First-principles data

Compound & Symmetry & System & Theory & Remark & Result \\
\hline
tribarium silicate (Ba₃SiO₅) & I4/mcm, no. 140 & Sc on the Ba site (10-fold site), 1 out of 12 & GW (G0W0@HSE06) & - & calculated widest gap near the Fermi level 3.088 eV; calculated gap between filled and empty levels 2.279 eV \\
barium indate (Ba₂In₂O₅) & C2/m, no. 12 & (0 0 1) surface, d_slab = 5.9 Å & r2SCAN+D3(BJ)-ATM & - & electron affinity 3.41 eV \\
ordered Ta₀.₅Nb₀.₅W₂ & P3̄m1, no. 164 & Zr on the Ta site, 1 out of 6 & BEEF-vdW & - & substitution energy 0.68 eV \\
TiMo₂Ge₆ & C222, no. 21 & neutral Mo vacancy defect, 36-atom supercell, elemental reference states & DFT (PBEsol) & - & formation energy 1.90 eV \\
Mg3Au & P31m & Ni substituting for Au, 1 in 18 & DFT (PBEsol) & - & density of states within about 0.4 eV of the Fermi level 0.301 states/eV per atom \\
Ti₂MnIr₂CoAl₂ & P4̄m2, no. 115 & Re on the Mn site, 1 out of 4 & r2SCAN meta-GGA & doubtful & density of states within about 0.4 eV of the Fermi level 0.352 states/eV per atom; spin polarisation near the Fermi level 5.98 %; net spin moment of the cell 4.738 μB; largest spin moment on one atom 1.355 μB \\
K2AgSb & Cmcm & - & DFT (PBEsol) & - & formation energy -0.38 eV per atom \\
ordered Sr₀.₅Ca₀.₅O & I4₁/amd, no. 141 & - & r2SCAN meta-GGA & - & mean electron effective mass 0.54 electron masses \\
(0 1 0)-oriented ordered Cd₀.₂₅Zn₀.₇₅S₀.₅Se₀.₅ surface & Cm, no. 8 & d_slab = 5.9 Å & HSE06 hybrid DFT & - & calculated band gap 2.96 eV \\
TiPtCuAl & F-43m & neutral Al-on-Pt antisite, 32-atom cell, from the pure elements & HSE06 hybrid DFT & doubtful: it includes the strain energy of another functional's geometry & formation energy 3.02 eV \\
(1 0 0)-oriented LaIrGe₂Si surface & I4mm, no. 107 & d_slab = 8.8 Å & DFT (PBEsol) & - & surface energy 1.24 J/m² \\
Li2PdBr6 & P-31m & sheet, 3 layers & r2SCAN meta-GGA & - & ionization potential 7.36 eV \\
SrZn3Ga & I4mm & neutral Ga vacancy, 25-atom cell, from the pure elements & HSE06 hybrid DFT & doubtful: it includes the strain energy of another functional's geometry & formation energy 1.20 eV \\
W₂ReMoSn₂ & Cmcm, no. 63 & - & r2SCAN meta-GGA & - & density 13.32 g/cm³; mean distance to the nearest neighbour 2.731 Å; lattice constant a 4.482 Å; lattice constant b 22.01 Å; lattice constant c 4.483 Å; mean distance from Mo to its 13 nearest neighbours 2.921 Å \\
Rb4Hg2O & C2/m & (010) surface, 8.5 Å film & r2SCAN+D3(BJ)-ATM & doubtful: the cells may differ in a second way, such as a distortion that only some of them made, so their differences needn't come from the stated change & electron affinity 1.69 eV \\
Si₄C & C2, no. 5 & neutral C vacancy defect, 40-atom supercell, Si-rich conditions & HSE06 hybrid DFT & doubtful: it includes the strain energy of another functional's geometry & formation energy 2.76 eV \\